Calculated properties

## Cl$_6$SnTl$_2$ (space group Fm$\bar{3}$m)
r²SCAN+rVV10 results
modulus of rigidity (G): 11.5 GPa
E: 30 GPa

## Cs$_5$Te$_3$ (space group I4/m)
r²SCAN+rVV10 results
exothermicity of the O$_2$ uptake reaction: 4.11 eV per molecule
relative mass taken up as O$_2$ in the first step: 9.2 %

## BaBrO$_3$U (space group I4mm)
r²SCAN+rVV10 results
cell volume per atom: 21 Å^3/atom

## Co$_3$Ta$_2$Ti (space group R$\bar{3}$m)
PBE results
magnetization M: 0.0 μ_B/atom

## PtSSn (space group Pca2$_1$)
HSE06 results
computed smallest valence-to-conduction band separation at the same k-point: 1.22 eV

## Li5NCl2 (space group R-3m)
r²SCAN results
crystallographic density D$_x$: 1.84 g cm⁻³
energy above the convex hull of competing phases: 0 meV per atom
energy of cohesion: 3.18 eV/atom

## Li5Mn3P4 (space group P-4m2)
r²SCAN results
crystallographic density D$_x$: 2.75 g cm⁻³
energy above the convex hull of competing phases: 28 meV per atom
energy of cohesion: 3.32 eV/atom
DOS at E$_F$: 0.16 per eV per atom

## UAu2Ga2 (space group I4/mmm)
PBE results
crystallographic density D$_x$: 12.47 g cm⁻³
energy of cohesion: 3.73 eV/atom
DOS at E$_F$: 1.03 per eV per atom